First-principles data

optB88-vdW run on tetragonal GeP, neutral germanium vacancy defect (Vac_Ge), 32-atom cell, Ge-rich (remark: doubtful: it includes the strain energy of another functional's geometry) finished: E_form = 1.2 eV